Computed values

Crystal; Case; Theory; Remark; Segregation energy from the film's middle (negative if favorable) [eV per Ge]
substrate-free ZrO2 film 6 cation layers thick, cut parallel to the (-111) plane of the monoclinic P21/c crystal; with 2 H2O taken up on each face, doped with 1 Ge for Zr per 44 Å² cell, dopants in the second cation layer; r2SCAN on r2SCAN+rVV10 geometries; the same calculation in r2SCAN+rVV10 missed its lab check; -0.124
a free-standing (010) film of 6 cation layers cut from polar orthorhombic (Pca21) Hf0.5Zr0.5O2; polar axis c, Hf and Zr in alternate planes, 2×1 cell, bare, doped with 1 Ge for Hf per 53 Å² cell, dopants in the outermost cation layer; r2SCAN on r2SCAN+rVV10 geometries; the same calculation in r2SCAN+rVV10 missed its lab check; -0.620